Calculated properties

TASK gives interstitial H near the a-Y<sub>2</sub>O<sub>3</sub>/a-SiO<sub>2</sub> interface (3.9 Å into the amorphous SiO2 from interface 1, bonded to 1 O at charge +1, bonded to 1 Si at charge -1) (remark: one site in one model; a metastable level in HSE06; the same calculation in HSE06 missed its lab check) an ε(+1/0) − E<sub>VBM</sub>, a-Y<sub>2</sub>O<sub>3</sub> of 2.87 eV.